First-principles data

At the MACE-MPA-0 (machine-learned potential) level, monoclinic W<sub>5</sub>Cr (space group C2/m) shows an atomic volume of 15.4 Å3/atom. According to rMS-RPBEl, a Pd dopant on a Ni site in tetragonal Na<sub>2</sub>NiH<sub>4</sub> (space group I4/mmm) (site fraction 1/9) has a density of states within about 0.4 eV of the Fermi energy of 0.153 states/eV per atom. According to r²SCAN, neutral Zn on the Zr site in trigonal ZrRh<sub>3</sub>Zn<sub>2</sub> (space group P-3m1) (36 atoms/cell) has a mean radial shift ⟨Δr⟩ of the defect's first neighbours (negative if inward) of -0.035 Å and a maximum change in position of a host atom of 0.103 Å. According to GGA-PBEsol, the (100) surface of Cd2HgTe3 (space group Imm2) (9.2 Å film) has a valence band maximum below the vacuum level of 5.14 eV. According to GGA-PBEsol, a (100) slab of tetragonal Nb<sub>4</sub>VGa<sub>3</sub> (space group I4/mcm) (10.1 Å thick film) has a density of states within about 0.2 eV of the Fermi energy of 0.994 states/eV per atom. At the HSE06 level, monoclinic Ca<sub>2</sub>AuP (space group Cm) shows an atomic volume of 27.6 Å3/atom. According to HSE06, the (100) surface of SrMg2PtGe (space group I4mm) (8.8 Å film) (remark: doubtful: it includes the strain energy of another functional's geometry) has a surface energy per unit area of 1.01 J/m2. At the GGA-PBEsol level, cubic SrSiS<sub>3</sub> (space group Pm-3m) shows an atomic volume of 19.7 Å3/atom.